First-principles data

Q: What does PET-MAD-S 1.6+D3(BJ) (machine-learned potential) give for the point defect S_Se⁰ in Sn₂S₃Se in Imm2 (24 atoms per supercell, pure elements as reference)?
A: The ΔEf is -0.3 eV.